rock-salt KCl (space group Fm-3m) was studied in diffusion Monte Carlo on cohesion (with LDA's fixed nodes), where its E_coh (DMC) equals 3.35 eV per atom. In the lab, KCl (Fm-3m) shows a cohesive energy of 3.2 eV per atom. tetragonal ordered Ba0.8Sr0.2O (space group #87) was studied in diffusion Monte Carlo on cohesion (with LDA's fixed nodes), where its E_coh (DMC) equals 5.14 eV per atom. orthorhombic I2OSr2 (space group #72) was studied in diffusion Monte Carlo on cohesion (with LDA's fixed nodes), where its E_coh (DMC) equals 4.18 eV per atom. Within diffusion Monte Carlo on cohesion (with LDA's fixed nodes), orthorhombic BO3Y (space group #63) is found to have an E_coh (DMC) of 7.18 eV per atom. Within diffusion Monte Carlo on cohesion (with LDA's fixed nodes), monoclinic BBrMg2N2 (space group #15) is found to have an E_coh (DMC) of 4.63 eV per atom. monoclinic Mg4S6Si (space group #9) was studied in diffusion Monte Carlo on cohesion (with LDA's fixed nodes), where its E_coh (DMC) equals 4.04 eV per atom. Within diffusion Monte Carlo on cohesion (with LDA's fixed nodes), cubic BKMgO3 (space group #198) is found to have an E_coh (DMC) of 5.47 eV per atom. trigonal Br6Na3Sc (space group #163) was studied in diffusion Monte Carlo on cohesion (with LDA's fixed nodes), where its E_coh (DMC) equals 3.439 eV per atom. Within diffusion Monte Carlo on cohesion (with LDA's fixed nodes), triclinic AlN7O2Si5Sr (space group #1) is found to have an E_coh (DMC) of 6.03 eV per atom. BaCa2P2 (space group P-3m1) was studied in diffusion Monte Carlo on cohesion (with LDA's fixed nodes), where its E_coh (DMC) equals 3.85 eV per atom. tetragonal KMgP (space group #129) was studied in diffusion Monte Carlo on cohesion (with LDA's fixed nodes), where its E_coh (DMC) equals 2.75 eV per atom. Na2Te2O7 (space group Imma) was studied in diffusion Monte Carlo on cohesion (with LDA's fixed nodes), where its E_coh (DMC) equals 3.53 eV per atom. trigonal MgSe14Si2Y6 (space group #143) was studied in diffusion Monte Carlo on cohesion (with LDA's fixed nodes), where its E_coh (DMC) equals 4.91 eV per atom. rhombohedral Ba2BrN (space group #166) was studied in diffusion Monte Carlo on cohesion (with LDA's fixed nodes), where its E_coh (DMC) equals 4.02 eV per atom. Within diffusion Monte Carlo on cohesion (with LDA's fixed nodes), orthorhombic As2BaMgSr (space group #36) is found to have an E_coh (DMC) of 3.45 eV per atom. Within diffusion Monte Carlo on cohesion (with LDA's fixed nodes), cubic H3N (space group #198) is found to have an E_coh (DMC) of 3.34 eV per atom. Within diffusion Monte Carlo on cohesion (with LDA's fixed nodes), triclinic Al3N5Sr3 (space group #2) is found to have an E_coh (DMC) of 4.88 eV per atom. Within diffusion Monte Carlo on cohesion (with LDA's fixed nodes), orthorhombic Ca2O3Sr (space group #71) is found to have an E_coh (DMC) of 5.40 eV per atom. o-PSi was studied in diffusion Monte Carlo on cohesion (with LDA's fixed nodes), where its E_coh (DMC) equals 4.17 eV per atom. Within diffusion Monte Carlo on cohesion (with LDA's fixed nodes), monoclinic S6Sb3Y (space group #11) is found to have an E_coh (DMC) of 3.734 eV per atom. Within diffusion Monte Carlo on cohesion (with LDA's fixed nodes), tetragonal B5H9 (space group #107) is found to have an E_coh (DMC) of 3.72 eV per atom. Within diffusion Monte Carlo on cohesion (with LDA's fixed nodes), urea (CH4ON2) is found to have an E_coh (DMC) of 4.23 eV per atom. Within diffusion Monte Carlo on cohesion (with LDA's fixed nodes), triclinic Al2CaN6Si2Sr (space group #1) is found to have an E_coh (DMC) of 5.52 eV per atom. tetragonal AgAs2Ga3Se2 (space group #115) was studied in diffusion Monte Carlo on cohesion (with LDA's fixed nodes), where its E_coh (DMC) equals 3.32 eV per atom.